Simulation summary

| Formula | Symmetry | System | Method | Al self-force constant along the softest principal axis [eV/Å²] | Al self-force constant in the principal direction of intermediate stiffness [eV/Å²] | on-site spring constant k_max of aluminum in the direction of greatest stiffness [eV/Å²] |
|---|---|---|---|---|---|---|
| MgO | Fm-3m | interstitial Al, charge +1 | r2SCAN | 21.7 | 21.7 | 30.3 |